When cubic ZnAuZrMg in F-43m (on the lattice of MgZrAuAg) is calculated with r2SCAN, the lowest Γ-point phonon frequency excluding acoustic modes (imaginary reported as negative) is 90.43 1/cm.
We ran PET-OMAD-S (machine-learned potential) on rhombohedral Mo₄V in R-3m (remark: without LO-TO splitting) and found that its highest phonon wavenumber at q = 0 (without LO–TO splitting) is 248 1/cm.
When hexagonal SnZrHfC in P6₃mc is calculated with SOGGA, the average DOS within approximately ±0.2 eV of the Fermi level is 0.385 states/eV per atom.
When AlZr2Au3 in P4/mmm is calculated with PET-OMAD-S (machine-learned potential), the lowest Γ-point phonon frequency excluding acoustic modes (imaginary reported as negative) is 53.83 1/cm.
When hexagonal silica in P6₃22 is calculated with LDA (remark: doubtful: it includes the strain energy of another functional's geometry), the E_form is -3.02 eV/atom. As measured, SiO2 (phase not stated) has a formation enthalpy of -910.9 kJ/mol (298 K).
When tetragonal Na₄OBrI in I4mm is calculated with MGGAC (remark: doubtful), the direction-averaged hole mass mh (harmonic mean) is 3.046 m_e.
We ran LDA on monoclinic PtScLi in P2₁/m and found that its average DOS within approximately ±0.4 eV of the Fermi level is 0.597 states/eV per atom.
We ran HSE06+D3 on rhombohedral TiTeHI in R3m (remark: without LO-TO splitting) and found that its highest phonon wavenumber at q = 0 (without LO–TO splitting) is 878 1/cm.
When TiBiS2 in P-6m2 (on the lattice of TiBiSe2) is calculated with LDA (VWN), the magnetization M is 0.15 μB per atom.
When monoclinic Cd₃HgSSe₃ in Cm is calculated with Stillinger-Weber (force field), the atomic volume is 27.1 Å³ per atom.
When Be3ZnS2Se2 in R3m (-4.5% biaxial strain in the (0001) plane) is calculated with r2SCAN, the strain along the (0001) plane normal is 2.000 %.
We ran PBEsol+D3(BJ)-ATM on cubic InRh₂Zn in Fm-3m and found that its calculated band-gap energy is 0.00 eV.
When SnGeO4 in Cmmm is calculated with evGW@r²SCAN, the calculated band-gap energy is 3.72 eV.
When Ca2IrB in R3m is calculated with SevenNet-l3i5 (machine-learned potential), the VRH shear modulus G is 13.10 GPa, the Hill-averaged Young's modulus is 35.04 GPa, the elastic stiffness c11 is 97.54 GPa, the elastic stiffness c12 is 55.38 GPa, the elastic stiffness c13 is 5.93 GPa and the elastic stiffness c33 is 42.95 GPa.
When trigonal PdCs₂F₆ in P-3m1 (at 10 GPa) is calculated with r2SCAN (remark: without LO-TO splitting), the highest phonon wavenumber at q = 0 (without LO–TO splitting) is 616 1/cm.
We ran PET-OMat-S (machine-learned potential) on Ba3Sr2CaSi2Cl4 in C2 and found that its VRH shear modulus G is 13.31 GPa, its Hill-averaged Young's modulus is 32.99 GPa, its largest normal-mode wavenumber at the simulation cell's Brillouin-zone center is 238.6 1/cm, its energy of mixing ΔE_mix (reference states: Ba₂SrSiCl₂ and SrCa₂SiCl₂, both in space group Immm) is 5.984 meV/atom, its VRH Poisson's ratio is 0.240 and its aggregate compressional wave velocity VP is 3.406 km s⁻¹.